CCSD(T)//ωB97X-D3(BJ) gives the gas-phase ion-pair formation e⁻ + SiHFBrI → SiHFI⁺ + Br⁻ + e⁻ (remark: not checked against measurements) a thermochemical threshold energy at 0 K of 8.40 eV.